DFT results

1. amorphous ZrO₂ with a CoTi metal gate: r²SCAN (remark: a learned potential made the glass; this method failed a lab check: effective work function on HfO₂) effective workfunction Φ_eff 3.864 eV
2. HfSe₃(001) (P2₁/m) covered by Ca₂Nb₂O₇(110) (Fd-3m): r²SCAN+rVV10 work of separation W_sep 0.28 J/m², shortest interatomic distance across the interface 2.95 Å, interface dipole (ID) 0.37 eV
3. Sr₂TiO₄(001) (I4/mmm)/SrAgP(10-10) (P6₃/mmc) stack: r²SCAN+rVV10 with HSE06 band edges valence-band offset (film minus the substrate) -2.40 eV, conduction-band offset (film minus the substrate) 0.19 eV
4. Al(111)–B-terminated ZrB₂(0001) interface: r²SCAN+rVV10 work of separation W_sep 3.58 J/m², work of adhesion (limited to the metal's work of cohesion) 2.06 J/m², equilibrium wetting angle θ_eq 0 degrees, film–substrate separation 1.99 Å
5. Be in place of Ga at the interface of Al(001) on GaAs(001), ending in As, 1.56×10¹⁴ per cm²: r²SCAN (remark: the reference site may not be converged; an idealized interface; this method failed its lab check on Si and Ge) energy of segregation to the interface from within GaAs -0.40 eV
6. CdSe(000-1) with a Ni₃Sb overlayer: r²SCAN with HSE06 band edges (remark: this method failed its lab check) n-type SBH 0.24 eV, p-type SBH 1.18 eV
7. amorphous ZrO₂ with a Fe metal gate: r²SCAN (remark: a learned potential made the glass) Φ_m,vac (separated metal slab) 4.013 eV, work of separation with slabs frozen at the interface geometry 2.117 J/m²
8. Ir(111) on LaOBr(001) (matlockite structure): r²SCAN+rVV10 with HSE06 band edges n-type SBH 2.29 eV
9. CsAgO(101) (I4/m) covered by ScAl₃(111) (Pm-3m): r²SCAN+rVV10 (remark: this method failed a lab check: work of separation) work of separation W_sep 1.21 J/m²
10. InAlP₂(110) with a Mo₂C overlayer: r²SCAN interface energy E_int 1.56 J/m²
11. Co2Si on Si(111), with segregated Se: r²SCAN with HSE06 band edges (remark: this method failed its lab check) n-type SBH 0.08 eV, p-type SBH 1.03 eV
12. I-42d ZnGeAs2(110) on P-4m2 Ga2AsP(100) [zincblende (110)]: r²SCAN+rVV10 ideal work of separation 1.84 J/m², shortest interatomic distance across the interface 2.32 Å, interfacial dipole step Δ_dip -0.01 eV
13. YOF(0001) (R-3m)/ScAlN₂(010) (Pmc2₁) [wurtzite (10-10)] stack: r²SCAN+rVV10 with HSE06 band edges valence-band offset (film minus the substrate) -2.93 eV, conduction-band offset (film minus the substrate) -0.48 eV
14. Si(001) with a ScSi overlayer, with interfacial Y: r²SCAN interface energy E_int 0.59 J/m²
15. PdSn4 on AlGaSb2(110): r²SCAN interface energy E_int 0.47 J/m²
16. Pt on β-Ga2O3(001): r²SCAN with HSE06 band edges (remark: this method failed its lab check) n-type SBH 1.49 eV, p-type SBH 2.69 eV [experiment: Pt on Ga2O3 (β): Schottky barrier for electrons = 1.15 eV (1e+16 carriers per cm³, n-type, ideality factor 1.0, I-V and C-V)]